When Ru2Al3 in No. 139 is calculated with PBEsol + non-self-consistent spin-orbit coupling on rescaled r2SCAN geometries, the bulk density of states at the Fermi level is 0.257 states/(eV atom).